crystal; space group; case; method; remark; result
SnGeSi6; Amm2; +0.8% uniaxial strain along [010]; r²SCAN; -; "E_strained − E_unstrained 0.643 meV per atom; uniaxial stress (+ tensile, − compressive) 1.189 GPa"
LiCuBr2; -; sheet, +1% uniaxial strain in its plane, at right angles to a shortest lattice vector, other dimensions held; MACE-MPA-0 (machine-learned potential); -; "E_strained − E_unstrained 0.233 meV per atom; 2D uniaxial stress σ (positive in tension) 0.165 N/m"
monoclinic ordered W0.5Mo0.5S0.25Se1.75; Pm; +1.5% biaxial strain parallel to (001); PET-OMat-S+D3(BJ) (machine-learned potential); -; "E_strained − E_unstrained 5.930 meV per atom; average in-plane stress (tensile positive) 3.179 GPa"
monoclinic Ta3V3B8; Cm; -2.4% biaxial strain parallel to (001); MACE-MPA-0 (machine-learned potential); -; "E_strained − E_unstrained 22.68 meV per atom; average in-plane stress (tensile positive) -16.08 GPa"
tungsten(IV) sulfide; -; ultrathin sheet, uniaxially strained in-plane by +0.8%, normal to a shortest lattice vector; Stillinger-Weber (force field); -; "E_strained − E_unstrained 0.696 meV per atom; 2D uniaxial stress σ (positive in tension) 0.981 N/m"
orthorhombic NiCoPt2; Cmmm; -2% biaxial strain parallel to (010); EAM (force field); -; "E_strained − E_unstrained 5.356 meV per atom; average in-plane stress (tensile positive) -3.459 GPa"
fluorite-type strontium dichloride; Fm-3m; +0.75% shear deformation between [110] and [001]; MACE-MPA-0+D3(BJ) (machine-learned potential); -; "E_strained − E_unstrained 0.050 meV per atom; σ_shear 0.075 GPa"
orthorhombic Ag5CuSn2; Pmm2; +3% biaxial strain parallel to (001); PBEsol; doubtful; E_strained − E_unstrained 12.34 meV per atom
trigonal Sc2AlN3; P-3m1; -1% [11-20] uniaxial strain; PET-MAD-S 1.6 (machine-learned potential); -; "E_strained − E_unstrained 1.285 meV per atom; uniaxial stress (+ tensile, − compressive) -4.061 GPa"
cubic ordered AlSb0.25As0.75; P-43m; +0.75% biaxial strain parallel to (001); PBE; -; "E_strained − E_unstrained 0.809 meV per atom; average in-plane stress (tensile positive) 0.709 GPa"
tetragonal Sr3HfTiO7; I4mm; +1.2% biaxial strain parallel to (001); PBEsol; -; "E_strained − E_unstrained 3.585 meV per atom; average in-plane stress (tensile positive) 3.571 GPa"
rock salt barium monosulfide; Fm-3m; -1% [001] uniaxial strain; PBEsol; -; "E_strained − E_unstrained 1.104 meV per atom; uniaxial stress (+ tensile, − compressive) -1.063 GPa"
orthorhombic Ru2Rh; Cmcm; -2.4% [100] uniaxial strain; PET-OMat-S (machine-learned potential); -; "E_strained − E_unstrained 11.12 meV per atom; uniaxial stress (+ tensile, − compressive) -11.06 GPa"
hexagonal ordered AlSe0.5S0.5; P-6m2; +2.25% biaxial strain parallel to (0001); MACE-MPA-0+D3(BJ) (machine-learned potential); -; "E_strained − E_unstrained 8.080 meV per atom; average in-plane stress (tensile positive) 2.337 GPa"
Pb4Se3Te; C2/m; -0.75% biaxial strain in the (100) plane; PET-MAD-S 1.6 (machine-learned potential); -; "E_strained − E_unstrained 0.523 meV per atom; average in-plane stress (tensile positive) -0.373 GPa"
trigonal Zn3SeTe2; P3m1; -2% biaxial strain parallel to (0001); Stillinger-Weber (force field); -; "E_strained − E_unstrained 9.894 meV per atom; average in-plane stress (tensile positive) -3.251 GPa"
rhombohedral ordered AlP0.5Sb0.5; R3m; -0.5% biaxial strain parallel to (10-10); PET-OMAD-S (machine-learned potential); -; "E_strained − E_unstrained 0.447 meV per atom; average in-plane stress (tensile positive) -0.589 GPa"
orthorhombic SrZrSi2; Amm2; +0.5% biaxial strain parallel to (001); PBE; doubtful: it includes the strain energy of another functional's geometry; E_strained − E_unstrained -0.996 meV per atom
tetragonal ordered Ba0.5Sr0.5TiO3; I4mm; +2% biaxial strain parallel to (100); rigid-ion Morse (force field); doubtful; "E_strained − E_unstrained 10.38 meV per atom; average in-plane stress (tensile positive) 6.476 GPa"
tetragonal ordered In0.5Ga0.5P0.5As0.5; P-4m2; (110) in-plane biaxial strain of -3.6%, no out-of-plane cell relaxation; GFN1-xTB (tight binding); -; "E_strained − E_unstrained 32.00 meV per atom; average in-plane stress (tensile positive) -6.370 GPa"
wurtzite cuprous hydride; -; -2% biaxial strain parallel to (10-10); PBEsol; -; "E_strained − E_unstrained 3.099 meV per atom; average in-plane stress (tensile positive) -2.958 GPa"
HfZrO4; P-4m2; -2% uniaxial strain along [001]; PW91; -; "E_strained − E_unstrained 4.188 meV per atom; uniaxial stress (+ tensile, − compressive) -6.019 GPa"
moly disulfide; -; ultrathin sheet, in-plane ε_xx = ε_yy = +2%; GFN1-xTB (tight binding); -; "E_strained − E_unstrained 8.530 meV per atom; mean in-plane 2D stress (positive = tensile) 1.897 N/m"
trigonal HfNb2CN2; P3m1; +2% biaxial strain parallel to (11-20); PET-OMat-S (machine-learned potential); -; "E_strained − E_unstrained 13.11 meV per atom; average in-plane stress (tensile positive) 8.782 GPa"